Simulation summary

When Te-site Bi (BiTe) (next to 1 Au and 2 Ga) in Ga5AuTe8 in P-42m (6.25% Bi doping) is calculated with r2SCAN (remark: doubtful: the k-mesh, or the interpolation on it, may be too coarse), the average distance from the dopant site to its 3 nearest neighbors is 2.728 Å.
When Ga-site B (BGa) (next to 3 N) in AlGaNAs in Cm (1 out of 9) is calculated with PBEsol, the average distance from the dopant site to its 3 nearest neighbors is 1.507 Å and the volume change per atom is 2.701 %.
We ran r2SCAN on Cu-site Ag (AgCu) in NbCuO3 in P-1 (1 out of 6) (remark: doubtful: a label or description may not fit the structure that was computed) and found that its average distance from the dopant site to its 3 nearest neighbors is 2.274 Å.